{"compound": "pyrochlore lanthanum stannate", "system": "carriers: holes", "method": "HSE06", "smallest eigenvalue of the HSE06 hole effective mass tensor [m0]": 2.12, "HSE06 hole effective mass along the heaviest direction [m0]": 2.12, "HSE06 hole DOS mass [m0]": 2.73, "assured hole DOS mass m_dh calculated with the HSE06 hybrid functional [m0]": 2.73, "valence-band N_v*K* at the HSE06 level": 1.5, "assured HSE06 complexity factor for holes": 1.5}
{"compound": "Ag4MoO4", "space_group": "I-4", "system": "carriers: holes", "method": "HSE06", "smallest eigenvalue of the HSE06 hole effective mass tensor [m0]": 0.09, "HSE06 hole effective mass along the heaviest direction [m0]": 1.11, "assured hole DOS mass m_dh calculated with the HSE06 hybrid functional [m0]": 0.62, "valence-band N_v*K* at the HSE06 level": 4.7, "assured HSE06 complexity factor for holes": 4.7, "minimum vertical separation between the two highest valence bands near the VBM (HSE06) [eV]": 2.56}
{"compound": "ZrNb2WO4(AsO4)4", "space_group": "P4", "system": "carriers: holes", "method": "HSE06", "smallest eigenvalue of the HSE06 hole effective mass tensor [m0]": 0.21, "assured hole DOS mass m_dh calculated with the HSE06 hybrid functional [m0]": 3.41, "valence-band N_v*K* at the HSE06 level": 19.5, "assured HSE06 complexity factor for holes": 13.4, "minimum vertical separation between the two highest valence bands near the VBM (HSE06) [eV]": 0.25}
{"compound": "CrMn3O4", "space_group": "Cmmm, no. 65", "system": "carriers: holes", "method": "HSE06", "remark": "without spin-orbit coupling", "smallest eigenvalue of the HSE06 hole effective mass tensor [m0]": 1.35, "HSE06 hole effective mass along the heaviest direction [m0]": 5.99, "assured hole DOS mass m_dh calculated with the HSE06 hybrid functional [m0]": 4.48, "valence-band N_v*K* at the HSE06 level": 2.5, "assured HSE06 complexity factor for holes": 2.5, "minimum vertical separation between the two highest valence bands near the VBM (HSE06) [eV]": 0.49}
{"compound": "Hg3V2O6", "space_group": "P-1", "system": "carriers: holes", "method": "HSE06", "smallest eigenvalue of the HSE06 hole effective mass tensor [m0]": 0.31, "HSE06 hole effective mass along the heaviest direction [m0]": 41.02, "assured hole DOS mass m_dh calculated with the HSE06 hybrid functional [m0]": 3.06, "valence-band N_v*K* at the HSE06 level": 7.7, "assured HSE06 complexity factor for holes": 7.7, "minimum vertical separation between the two highest valence bands near the VBM (HSE06) [eV]": 1.63}
{"compound": "Lu4C3", "space_group": "I-43d", "system": "carriers: holes", "method": "HSE06", "smallest eigenvalue of the HSE06 hole effective mass tensor [m0]": 0.29, "HSE06 hole effective mass along the heaviest direction [m0]": 0.29, "assured hole DOS mass m_dh calculated with the HSE06 hybrid functional [m0]": 0.43, "valence-band N_v*K* at the HSE06 level": 1.8, "assured HSE06 complexity factor for holes": 1.8, "minimum vertical separation between the two highest valence bands near the VBM (HSE06) [eV]": 0.00}
{"compound": "Sn2TiO4", "space_group": "P4_2/mbc, no. 135", "system": "carriers: holes", "method": "HSE06", "smallest eigenvalue of the HSE06 hole effective mass tensor [m0]": 1.26, "HSE06 hole effective mass along the heaviest direction [m0]": 1.52, "assured hole DOS mass m_dh calculated with the HSE06 hybrid functional [m0]": 3.03, "valence-band N_v*K* at the HSE06 level": 3.4, "assured HSE06 complexity factor for holes": 3.4, "minimum vertical separation between the two highest valence bands near the VBM (HSE06) [eV]": 0.00}
{"compound": "Y2Ca2NaAsS4", "space_group": "C2/m, no. 12", "system": "carriers: holes", "method": "HSE06", "smallest eigenvalue of the HSE06 hole effective mass tensor [m0]": 0.20, "HSE06 hole effective mass along the heaviest direction [m0]": 3.00, "assured hole DOS mass m_dh calculated with the HSE06 hybrid functional [m0]": 0.66, "valence-band N_v*K* at the HSE06 level": 1.8, "assured HSE06 complexity factor for holes": 1.8, "minimum vertical separation between the two highest valence bands near the VBM (HSE06) [eV]": 0.22}